Task: estimate the HSE06 ΔSCF on r²SCAN+rVV10 geometries result for a C atom (in C6H15HfN2; bonded to 2 H, N and C) of the adsorbed product of the step O-Hf(NEtMe)3* → O-Hf(NEtMe)(NMeCHMe)* + HNEtMe (earlier: Hf(NEtMe)4 binds at O-H and loses NEtMe as HNEtMe) on OH-terminated α-cristobalite SiO2(101) bearing 4.9 single Si–OH groups per square nanometer (0.61 nm⁻² coverage) (remark: not checked against measurements; the product may have lower forms).
Answer: core-level C 1s binding-energy shift (relative to C bonded to 2 H, N and C in gaseous Hf(NEtMe)4) -0.04 eV

Q: What does r²SCAN ΔSCF on r²SCAN+rVV10 geometries give for a C atom (in C6H18N3Sn; bonded to 3 H and N; C-N 1.41 Å) of reacted Sn(NMe2)4 (split into C6H18N3Sn (on Ru) and C2H6N (on Ru)) on Ru(0001), with a quarter layer of O in hcp hollows (2×2) (coverage 0.99 per nm²) (remark: not checked against measurements; other products may be lower)?
A: The core-level C 1s binding-energy shift (relative to C bonded to 3 H and N in gaseous Sn(NMe2)4, after adding the adsorbate-free surface's work function) is -0.73 eV, the initial-state part of the C 1s shift (relative to C bonded to 3 H and N in gaseous Sn(NMe2)4, after adding the adsorbate-free surface's work function) is 1.86 eV and the final-state (screening) part of the C 1s shift (relative to C bonded to 3 H and N in gaseous Sn(NMe2)4, after adding the adsorbate-free surface's work function) is -2.59 eV.

Q: What does HSE06 ΔSCF on r²SCAN+rVV10 geometries give for a C atom (bonded to 3 H and C; one of 2 alike) of intact adsorbed AlMe2(OiPr) on hydroxylated α-Al2O3(0001) surface with 15.3 bridging OH groups per nm² (0.73 nm⁻² coverage) (remark: not checked against measurements)?
A: The core-level C 1s binding-energy shift (relative to C bonded to 3 H and C in gaseous AlMe2(OiPr)) is -1.37 eV.

Task: estimate the HSE06 ΔSCF on r²SCAN+rVV10 geometries result for a C atom (bonded to H and 2 C) of intact adsorbed acetylacetone (enol) on fluorinated monoclinic HfO2(-111), with 18.3 F per nm² (coverage 0.76 per nm²) (remark: not checked against measurements; the surface is metastable, as it has a lower form; a bond of the surface opens).
Answer: core-level C 1s binding-energy shift (relative to C bonded to H and 2 C in gaseous Hacac) 1.89 eV

Task: estimate the RPBE ΔSCF on r²SCAN+rVV10 geometries result for a C atom (in C2H5S; bonded to 2 H, C and S) of the adsorbed product of the step EtSH → SEt* + H* (EtSH dissociates at a bond to H) on clean Mo(110) surface (0.89 nm⁻² coverage) (remark: not checked against measurements; the product may have lower forms).
Answer: core-level C 1s binding-energy shift (relative to C bonded to 2 H, C and S in gaseous EtSH, after adding the adsorbate-free surface's work function) -2.08 eV